Calculated properties

Cs2CdIBr3 (P21/m)
functional: r²SCAN+rVV10
volume per atom: 41.4 A^3/atom